When Cd4ZnTe5 (I-4) is calculated with r2SCAN+rVV10, harmonic, the lowest zone-centre optical mode frequency calculated with r2SCAN (negative if imaginary) is 42 cm-1, the max. phonon frequency at q = 0 (r2SCAN, without NAC) is 173 cm-1, the lowest cell-doubling phonon frequency (r2SCAN, negative if imaginary) is 29 cm-1, the largest-magnitude imaginary frequency in the r2SCAN phonon spectrum (shown as negative, 0 if none) is 0 cm-1, the max. phonon freq. (r2SCAN) is 184 cm-1 and the r²SCAN mean phonon frequency is 106 cm-1.
We ran band alignment in G0W0 (on r2SCAN's bands) on the (111) surface of Cs2NaYCl6 (Fm-3m) (remark: about 1.4 eV more on a face of like energy) and found that its ionisation energy of the most stable surface (G₀W₀) is 8.26 eV and its depth of the G0W0 conduction band minimum below the vacuum level at the most stable surface is -0.19 eV.
We ran r2SCAN+U on Sr12ZnCo5Si12O42 (P1) and found that its volume is 13.9 Å³/atom.
We ran the study of a defect in HSE06 (with r2SCAN's lattice and size correction) on a Br dopant on an O site (Br_{O}) in SnSiO3 (P2/c) and found that its EC − ED (HSE06) is 1.07 eV, its HSE06 defect acceptor level above the VBM is 2.40 eV and its min(ET − EV, EC − ET) for the deepest defect level in HSE06 is 1.07 eV.
We ran r2SCAN+rVV10 on the (101) surface of LaPt2Ge2 (P4/nmm) and found that its surface energy σ is 1.45 J/m^2.
We ran hybrid DFT (HSE06) on ReP3 (Pnma) and found that its calculated minimum vertical gap between the valence and conduction bands is 0.55 eV and its calculated SOC-corrected band gap is 0.38 eV.
We ran DFT (r2SCAN) on Ba2Sb2O7 (Imma) and found that its ion-clamped dielectric constant is 3.98, its lowest optical phonon frequency at Γ is 42 cm-1 and its wavenumber of the highest vibrational mode at the Brillouin zone center with TO–LO splitting is 753 cm-1.
When Ni5Pt7 (C2/m) is calculated with DFT (r2SCAN), the elongation of the equilibrium morphology is 1.02, the flatness of the crystal's equilibrium form is 1, the percentage area of the main crystallographic form in the equilibrium habit is 40 %, the area-weighted mean surface energy from the Wulff construction is 1.809 J/m^2, the 5 nm particle formation energy is 0.119 eV/atom and the Wulff shape sphericity Ψ is 0.92.